AgB4Ge (Pmmm) by PBE -> average DOS within approximately ±0.2 eV of the Fermi level 0.285 states/eV per atom
body-centered cubic Mo by LAK -> average DOS within approximately ±0.2 eV of the Fermi level 0.537 states/eV per atom, average electron speed at the Fermi level 8.239 10⁵ m/s
Au4CuIn2Sn (Pmm2) by revPBE (remark: doubtful: the k-mesh, or the interpolation on it, may be too coarse) -> average DOS within approximately ±0.2 eV of the Fermi level 0.339 states/eV per atom
Ta1 W1 (Cmmm), -1.5% uniaxial strain along [010] by rSCAN -> average DOS within approximately ±0.2 eV of the Fermi level 0.770 states/eV per atom, average electron speed at the Fermi level 6.255 10⁵ m/s